DFT results

Calculations on Mg2Sc3Ag (No. 123) with r2SCAN+D3(BJ)-ATM yield a density of states within about 0.2 eV of the Fermi energy of 0.868 states/eV per atom.
With PBEsol, we obtain for MgRuSn2O6 (No. 12) a mean bond length between the Sn site and its 5 nearest neighbours of 2.196 Å.